DFT results

formula	symmetry	case	functional	remark	result
CuAu-ordered GaAlAs2	No. 115	Ag_Ga defect, atomically ordered alloy	DFT-HSE06	-	photoluminescence linewidth at 300 K for recombination of a conduction-band electron with the defect in charge state -1 0.21 eV
wurtzite AlN	No. 186	Ta_Al defect	DD-RSH-CAM	-	FWHM at 300 K of the luminescence from hole capture by a centre of charge +1 0.67 eV
cubic CaF2	-	Sc_Ca defect	DD-RSH-CAM	this method missed its lab check on levels	FWHM at 300 K of the luminescence from hole capture by a centre of charge 0 0.86 eV
zincblende GeSi	-	La_Ge defect	DFT-HSE06	not converged with the cell's size; a charge may not be stable; not checked against measurements	photoluminescence linewidth at 300 K for recombination of a conduction-band electron with the defect in charge state 0 0.25 eV
ZrO2	No. 137	Na_Zr defect	DFT-HSE06	-	photoluminescence linewidth at 300 K for recombination of a conduction-band electron with the defect in charge state +3 0.84 eV
alpha-Si3N4	-	Mn_i defect	DFT-HSE06	a lower state may be missing; this method missed its lab check on levels	FWHM at 300 K of the luminescence from hole capture by a centre of charge +1 0.59 eV
zincblende AlP	No. 216	Fe_i defect	DFT-HSE06	a lower state may be missing; this method missed its lab check on levels	photoluminescence linewidth at 300 K for recombination of a conduction-band electron with the defect in charge state +2 0.27 eV
Al7BN8	No. 8	H_N defect, ordered alloy, lattice site 2a, coordination shell B ×1, Al ×3 at avg. 1.83 Å	DFT-HSE06	a charge may not be stable; the carriers may be the host's own	FWHM at 300 K of the luminescence from hole capture by a centre of charge -1 0.64 eV
o-HfO2	No. 29	Co_i defect	DFT-HSE06	a lower state may be missing; this method missed its lab check on levels	photoluminescence linewidth at 300 K for recombination of a conduction-band electron with the defect in charge state +2 0.64 eV
h-BN	-	Li_i defect	DD-RSH-CAM	a lower state may be missing; this method missed its lab check on levels	FWHM at 300 K of the luminescence from hole capture by a centre of charge 0 0.80 eV
InAl7N8	Cm	C on N's site, an ordered alloy, on the 2a site with 4 Al neighbours at a mean 1.92 Å	DD-RSH-CAM	this method missed its lab check on levels	photoluminescence linewidth at 300 K for recombination of a conduction-band electron with the defect in charge state 0 0.61 eV
3C-SiC	No. 216	Er_Si defect	DFT-HSE06	not checked against measurements	photoluminescence linewidth at 300 K for recombination of a conduction-band electron with the defect in charge state 0 0.49 eV
B-Nb2O5	C2/c	In on Nb's site	DD-RSH-CAM	-	photoluminescence linewidth at 300 K for recombination of a conduction-band electron with the defect in charge state -1 0.82 eV
rutile (TiO2)	-	Sn_Ti defect	DD-RSH-CAM	not converged with the cell's size	photoluminescence linewidth at 300 K for recombination of a conduction-band electron with the defect in charge state +1 0.73 eV
rutile SnO2	P42/mnm	Rh on Sn's site	DD-RSH-CAM	-	photoluminescence linewidth at 300 K for recombination of a conduction-band electron with the defect in charge state +1 0.59 eV
HfZrO4	No. 4	Ti_Hf defect, atomically ordered alloy	DD-RSH-CAM	this method missed its lab check on levels	FWHM at 300 K of the luminescence from hole capture by a centre of charge -1 0.73 eV
bixbyite In2O3	Ia-3	interstitial Ti	DD-RSH-CAM	a lower state may be missing; this method missed its lab check on levels	FWHM at 300 K of the luminescence from hole capture by a centre of charge +3 0.77 eV
Si2ON2	No. 36	Ru_Si defect	DD-RSH-CAM	-	FWHM at 300 K of the luminescence from hole capture by a centre of charge -1 0.81 eV
In3AlAs4	P-43m	Cu on In's site, an ordered alloy	DFT-HSE06	this method missed its lab check on levels	FWHM at 300 K of the luminescence from hole capture by a centre of charge -2 0.19 eV
wurtzite GaN	No. 186	Co_i defect	DFT-HSE06	a lower state may be missing; this method missed its lab check on levels	photoluminescence linewidth at 300 K for recombination of a conduction-band electron with the defect in charge state +2 0.54 eV
ScAl7N8	No. 8	Na_i defect, atomically ordered alloy	DD-RSH-CAM	a lower state may be missing; the carriers may be the host's own; this method missed its lab check on levels	FWHM at 300 K of the luminescence from hole capture by a centre of charge 0 0.72 eV
MgAl2O4 spinel	-	N_i defect	DD-RSH-CAM	a lower state may be missing; this method missed its lab check on levels	photoluminescence linewidth at 300 K for recombination of a conduction-band electron with the defect in charge state +1 1.20 eV
ceria (CeO2)	No. 225	W_i defect	DD-RSH-CAM	a lower state may be missing; a charge may not be stable; this method missed its lab check on levels	FWHM at 300 K of the luminescence from hole capture by a centre of charge +3 0.53 eV
ferroelectric LiNbO3	No. 161	Cr_Li defect	DFT-HSE06	this method missed its lab check on levels	photoluminescence linewidth at 300 K for recombination of a conduction-band electron with the defect in charge state +3 0.74 eV